Calculated properties

CsLiCd$_{3}$O$_{4}$ [#8], neutral cadmium monovacancy (site 1 of 3), 27-atom cell, from the pure elements | MACE-MPA-0 (machine-learned potential) | formation energy: 3.4 eV
KCuS [Pnma], (001) surface, 6.2 Å film | HISS | ionization energy: 4.5 eV
Mg3SSe2 [Cc], (010) surface, 18.6 Å film | DFT-HSE06 | electron affinity: 3.0 eV
CaO$_{2}$ [#71] | optB88-vdW | volume: 13 Å³ per atom
MgAuSb (1 1 0) [#216], 11.4 Å film | DFT-PBEsol | density of states within about 0.2 eV of the Fermi level: 0.232 states/eV per atom
ilmenite-type LiNbO$_{3}$, iridium substituting for lithium, 1 in 8 | DFT-HSE06 (remark: doubtful: it includes the strain energy of another functional's geometry) | substitution energy: 7.5 eV
Nb$_{2}$Rh$_{5}$Pt$_{5}$ (1 0 0) [#12], 15.6 Å film | DFT-PBEsol | density of states within about 0.2 eV of the Fermi level: 1.035 states/eV per atom
pyrite-type GeN$_{2}$, gold substituting for germanium, 1 in 8 | SevenNet-l3i5+D3(BJ) (machine-learned potential) | substitution energy: 2.9 eV